DFT results

L12 TaCo3 (space group Pm-3m), Zr-for-Co substitution (Zr_Co), sublattice concentration 1/24 | HSE12s | density of electronic states g(E) within roughly 0.4 eV on either side of the Fermi level: 0.261 states/eV per atom
SrMn2F6 (space group C2/m), (010) surface, 6.1 Å film | PBEsol (remark: not the ground state) | largest atomic spin magnetic moment: 4.344 μB